DFT-PBEsol predicts that Fe₂Pt₂PdMn₃ (C2/m, no. 12) has a magnetic moment of 1.96 μB/atom. DFT-r2SCAN predicts that a Bi_Cu center in triclinic CuWO₄ (P1̄, no. 2) (substituted fraction x = 1/4) (remark: not the ground state; doubtful: two programs disagree under PBEsol) has a net spin moment of the cell of 2 μB. DFT-HSE06 predicts that ordered Cd₀.₂Zn₀.₈S₀.₄Te₀.₆ (Cm, no. 8) has a lattice constant a of 13.88 Å, a lattice constant b of 4.215 Å, a lattice constant c of 10.25 Å, a density of 5.205 g/cm³, a mean distance to the nearest neighbour of 2.462 Å and a β of the conventional cell of 119.2 °. DFT-r2SCAN gives Pd2CuIn (I4/mmm) a lattice constant a of 4.095 Å, a lattice constant c of 7.263 Å, a density of 10.67 g/cm³, a mean distance to the nearest neighbour of 2.737 Å and a shortest distance between two atoms of 2.737 Å. DFT-HSE06 gives the (100) surface of MgLaAgSi2 (I-4m2) (4.2 Å film) (remark: doubtful) a calculated smallest direct gap of 0.222 eV. DFT-r2SCAN predicts that a V_Pd (q = 0) center in PtPd₂Cu₉ (P4/mmm, no. 123) (48-atom supercell) has a density of states within about 0.4 eV of the Fermi level of 0.365 states/eV per atom. DFT-PBEsol gives ordered YAuSi₀.₅Ge₀.₅ (Cm, no. 8) a formation energy of -0.90 eV/atom. HSE12s predicts that an Au_Pd (q = 0) center in ZrRhPdAu (Pmmm, no. 47) (32-atom supercell) (remark: doubtful: the average over energy may be far from the value at the Fermi level itself, and can even change the other way) has a density of states within about 0.4 eV of the Fermi level of 0.426 states/eV per atom. SCAN+rVV10 predicts that Fe₅Co₃NiPd (Cm, no. 8) has a calculated band gap of 0.00 eV. DFT-r2SCAN gives a Na_Zr center (14-fold site) in Zr₃Pt₅ (P4/mmm, no. 123) (substituted fraction x = 1/12) a density of states within about 0.4 eV of the Fermi level of 0.477 states/eV per atom. BEEF-vdW predicts that a V_In (q = 0) center (site 1 of 5) in In₅GaAs₃Sb₃ (Cm, no. 8) (36-atom supercell) has a calculated gap between filled and empty levels of 0.000 eV. TM gives MnPd₂Al₄ (C2/m, no. 12) a density of states within about 0.4 eV of the Fermi level of 0.512 states/eV per atom, a spin polarisation near the Fermi level of -37.82 % and a largest spin moment on one atom of 2.900 μB.